PBEsol on r2SCAN+rVV10 geometries gives a substrate-free ZrO2 film with a thickness of 8 cation layers, cut parallel to the (101) plane of the polar Pca21 crystal (polar axis c, with 1 H2O taken up on each face and 1 × (H⁺ taken off on the positive face and H⁺ added on the negative face) per 37 Å² cell) (remark: not checked against measurements; the bare film is only metastable) an energy change from the bare film (per cell, taking up H2O, negative if favorable) of -4.526 eV.
r2SCAN on HSE06 geometries gives Pd_{Ti} in rutile titanium dioxide in P4_2/mnm, #136 (charge -1, spin 1/2, about D2h symmetry, nucleus: Ti with 6 O at 1.88 to 2.01 Å, 2.91 Å from the atom with the most spin, mean of 2 alike) a net spin on the atom (in its Voronoi cell) of 0.021 electrons.
ωB97M-V//ωB97X-D3(BJ) predicts that the gas-phase dissociative ionization e⁻ + Ir(iPr-amd)(C2H4) → Ir(iPr-amd) + C2H4⁺ + 2 e⁻ (iPr-amd: N,N'-diisopropylacetamidinato) (remark: not checked against measurements) has a thermochemical threshold energy at 0 K of 12.77 eV.
ωB97X-D3(BJ) predicts that the intermediate complex on the reactant side of the transition state for the gas-phase insertion Ta(CH3)3Cl2 + GeH2 → Ta(GeH2CH3)(CH3)2Cl2 (singlet) has an entropy at 298 K and 1 bar relative to the separated reactants of -178.3 J/(mol K), a Ta-H distance (shorter additional bond between the two reactants) of 2.00 Å, a Ta-H Mayer bond order (shorter additional bond between the two reactants) of 0.33, a Ta-H distance (longer additional bond between the two reactants) of 2.04 Å, a Ta-H Mayer bond order (longer additional bond between the two reactants) of 0.30 and a Cl-Ge distance (additional bond between the two reactants) of 2.29 Å.